Computed values

crystal & case & functional & remark & result \\
\hline
α-cristobalite SiO2(101) surface with 4.9 single silanol groups/nm² & reaction O-AlH2(NEtMe2)* + NH3 → O-AlH(NH2)(NEtMe2)* + H2 (co-reactant's ligand exchange; following O-H* + AlH3(NEtMe2) → O-AlH2(NEtMe2)* + H2; the grafted Al is bonded to one O of the surface), simulation box cross-sectional area: 1.63 nm2 & transition-state theory on rev-vdW-DF2//r2SCAN+rVV10 & r2SCAN+rVV10 missed its lab check on barriers; a lower path may exist & base-10 logarithm of the forward reaction rate (s⁻¹ per vacant site) for the gaseous reactant at 1 Torr and 100 °C 3.1; base-10 logarithm of the forward reaction rate (s⁻¹ per vacant site) for the gaseous reactant at 1 Torr and 200 °C 2.9; base-10 logarithm of the forward reaction rate (s⁻¹ per vacant site) for the gaseous reactant at 1 Torr and 300 °C 2.7; base-10 logarithm of the forward reaction rate (s⁻¹ per vacant site) for the gaseous reactant at 1 Torr and 400 °C 2.6; log10(k/s⁻¹) from the adsorbed state at 100 °C 4.8; log10(k/s⁻¹) from the adsorbed state at 200 °C 6.3 \\
Si(111), with one H on each top Si atom & etch step (*Si)SiBr3 + Br(g) → *Si• + SiBr4(g) (Br• breaking the last Si-Si back bond; once the site has reacted with 2 HBr), 1.15 nm² cell & transition-state theory on HSE06-D3(BJ)//r2SCAN+rVV10 & this method missed its lab check on barriers; its electronic state is in doubt; semilocal DFT tends to lower or remove radicals' barriers; the path was followed in a higher electronic state; without the halogen atom's spin-orbit coupling & log10 of the rate per vacant site in s⁻¹ for barrier crossing from the gas phase, 1 Torr and 25 °C -4.5; log10 of the rate per vacant site in s⁻¹ for barrier crossing from the gas phase, 1 Torr and 250 °C -0.8; log10 of the rate per vacant site in s⁻¹ for barrier crossing from the gas phase, 1 Torr and 600 °C 1.3 \\
Ge(111), with one H on each top Ge atom & etch step (*Ge)SiH3 + HCl(g) → *GeH + SiH3Cl(g) (HCl breaking the last Si-Ge back bond), 1.25 nm² cell & transition-state theory on RPBE//r2SCAN+rVV10 & r2SCAN+rVV10 missed its lab check on barriers & base-10 logarithm of the reaction rate in s⁻¹ per unoccupied site, starting from the gaseous reactant at 1 Torr and 25 °C -24.4; base-10 logarithm of the reaction rate in s⁻¹ per unoccupied site, starting from the gaseous reactant at 1 Torr and 250 °C -13.0; base-10 logarithm of the reaction rate in s⁻¹ per unoccupied site, starting from the gaseous reactant at 1 Torr and 600 °C -6.9 \\